Compound & Space group & System & Theory & Surface energy γ [J m-2] \\
\hline
(001) Ta$_2$W surface & No. 139 & d$_{slab}$ = 19.5 Å & r2SCAN meta-GGA & 2.86 \\